Computed values

orthorhombic In5Au3Sb (Imm2, No. 44), (010)-oriented surface, 20.9 Å thick film
functional: BEEF-vdW
mean density of states in a window of roughly ±0.2 eV centred on EF: 0.407 states/eV per atom

orthorhombic In5NiPd6 (Immm, No. 71), (001)-oriented surface, 6.5 Å thick film
functional: HSE06 hybrid DFT
mean density of states in a window of roughly ±0.2 eV centred on EF: 0.371 states/eV per atom

tetragonal NiNb8 (I4/mmm, No. 139)
functional: BEEF-vdW
mean density of states in a window of roughly ±0.2 eV centred on EF: 1.022 states/eV per atom

cubic AlCo3 (Fm-3m, No. 225), (110)-oriented surface, 5.9 Å thick film
functional: DFT (PBEsol)
mean density of states in a window of roughly ±0.2 eV centred on EF: 1.248 states/eV per atom
degree of spin polarisation around EF: -66.36 %
maximum atom-resolved spin moment: 1.852 μB

YHf2N3, (11-20) film, about 10 Å thick (on the ordered crystal's own axes), with La for the outermost Y
functional: r2SCAN meta-GGA
mean density of states in a window of roughly ±0.2 eV centred on EF: 0.364 states/eV per atom

orthorhombic SnCuAg2 (Pmmn, No. 59), (100)-oriented surface, 9.2 Å thick film
functional: DFT (PBEsol)
remark: doubtful
mean density of states in a window of roughly ±0.2 eV centred on EF: 0.311 states/eV per atom

orthorhombic Zn5Pd6Y (Cmmm, No. 65), (010)-oriented surface, 12.3 Å thick film
functional: DFT (PBEsol)
mean density of states in a window of roughly ±0.2 eV centred on EF: 0.429 states/eV per atom

AlB2-type Ga2Ba (P6/mmm, No. 191), (11-20)-oriented surface, 13.1 Å thick film
functional: DFT (PBEsol)
mean density of states in a window of roughly ±0.2 eV centred on EF: 0.893 states/eV per atom

orthorhombic CuSc3 (Immm, No. 71), (010)-oriented surface, 9.5 Å thick film
functional: r2SCAN+D3(BJ)
mean density of states in a window of roughly ±0.2 eV centred on EF: 1.580 states/eV per atom

tetragonal AgLaMgCa (P4mm, No. 99), (110)-oriented surface, 5.3 Å thick film
functional: mBEEF
mean density of states in a window of roughly ±0.2 eV centred on EF: 0.886 states/eV per atom

orthorhombic ScSi (Pnma, No. 62)
functional: TASK
mean density of states in a window of roughly ±0.2 eV centred on EF: 0.419 states/eV per atom

hexagonal NbCaB4 (P6/mmm, No. 191), (11-20)-oriented surface, 7.7 Å thick film
functional: SOGGA
mean density of states in a window of roughly ±0.2 eV centred on EF: 0.407 states/eV per atom

trigonal CuPd2Pt3 (P-3m1, No. 164), (10-10)-oriented surface, 7.1 Å thick film
functional: DFT (PBEsol)
mean density of states in a window of roughly ±0.2 eV centred on EF: 1.541 states/eV per atom

orthorhombic Mo4TaTi (Cmmm, No. 65), (010)-oriented surface, 9.5 Å thick film
functional: EV93
mean density of states in a window of roughly ±0.2 eV centred on EF: 1.735 states/eV per atom

monoclinic NiNb2Ge2 (C2/m, No. 12)
functional: DFT (PBEsol)
mean density of states in a window of roughly ±0.2 eV centred on EF: 0.308 states/eV per atom

WRhPt (Imm2), (100) surface, 4.1 Å film
functional: DFT (PBEsol)
mean density of states in a window of roughly ±0.2 eV centred on EF: 1.063 states/eV per atom

monoclinic Zr2SSeTe2 (Pm, No. 6), freestanding sheet, 2L
functional: N12
mean density of states in a window of roughly ±0.2 eV centred on EF: 0.195 states/eV per atom

Ca2YAu2AgIn3 (Amm2), (010) surface, 13.5 Å film
functional: r2SCAN meta-GGA
remark: doubtful
mean density of states in a window of roughly ±0.2 eV centred on EF: 0.602 states/eV per atom

monoclinic Ti2STe3 (Pm, No. 6), freestanding sheet, 1-layer-thick film
functional: r2SCAN+D3(BJ)
mean density of states in a window of roughly ±0.2 eV centred on EF: 0.332 states/eV per atom

trigonal Zn2AgAu2Ca (P-3m1, No. 164), (11-20)-oriented surface, 8.9 Å thick film
functional: r2SCAN meta-GGA
remark: doubtful
mean density of states in a window of roughly ±0.2 eV centred on EF: 0.408 states/eV per atom

Al4Ga2Ba, (110) slab, roughly 9 angstroms thick, using the ordered phase's crystallographic axes, outermost gallium atoms replaced by indium
functional: r2SCAN meta-GGA
remark: doubtful
mean density of states in a window of roughly ±0.2 eV centred on EF: 0.329 states/eV per atom

monoclinic Ti4HfC5 (C2/m, No. 12), (110)-oriented surface, 8.8 Å thick film
functional: r2SCAN+SOC
mean density of states in a window of roughly ±0.2 eV centred on EF: 0.189 states/eV per atom

monoclinic Zr3Hf2YN6 (C2/m, No. 12), (100)-oriented surface, 13.7 Å thick film
functional: DFT (PBEsol)
mean density of states in a window of roughly ±0.2 eV centred on EF: 0.269 states/eV per atom

tetragonal WTi2 (I4/mmm, No. 139), (110)-oriented surface, 13.5 Å thick film
functional: HSE06 hybrid DFT
mean density of states in a window of roughly ±0.2 eV centred on EF: 1.002 states/eV per atom

V3Ga2, (100) film, about 10 Å thick
functional: HISS
mean density of states in a window of roughly ±0.2 eV centred on EF: 0.491 states/eV per atom

tetragonal IrMo (P4/mmm, No. 123), (110)-oriented surface, 7.7 Å thick film
functional: HSE06 hybrid DFT
mean density of states in a window of roughly ±0.2 eV centred on EF: 0.762 states/eV per atom

La3FeC3 (Cmcm), (010) surface, 10.6 Å film
functional: HSE03
mean density of states in a window of roughly ±0.2 eV centred on EF: 0.330 states/eV per atom
degree of spin polarisation around EF: 16.89 %
maximum atom-resolved spin moment: 1.940 μB

LiReO3 (R3c), (11-20) surface, 10.1 Å film
functional: HSE06 hybrid DFT
mean density of states in a window of roughly ±0.2 eV centred on EF: 0.271 states/eV per atom

rhombohedral ZnAgMgSr (R3m, No. 160), (11-20)-oriented surface, 7.0 Å thick film
functional: DFT (PBEsol)
mean density of states in a window of roughly ±0.2 eV centred on EF: 0.531 states/eV per atom

tetragonal RuHf2Si2 (P4/mbm, No. 127)
functional: DFT-LDA
mean density of states in a window of roughly ±0.2 eV centred on EF: 0.343 states/eV per atom

IrPd2Te6 (P-31m), (10-10) surface, 6.2 Å film
functional: r2SCAN meta-GGA
mean density of states in a window of roughly ±0.2 eV centred on EF: 0.741 states/eV per atom

orthorhombic Y4LaP5 (Immm, No. 71), (010)-oriented surface, 11.4 Å thick film
functional: r2SCAN+SOC
mean density of states in a window of roughly ±0.2 eV centred on EF: 0.024 states/eV per atom